ordered LiTa0.5Nb0.5O3 (R3); MACE-MPA-0 (machine-learned potential); single-crystal elastic constant C44: 64.15 GPa; ν_H: 0.235; longitudinal sound velocity v_l (polycrystalline): 5.837 km/s; isotropic aggregate V_S: 3.436 km/s; θ_D from elastic constants: 510.1 K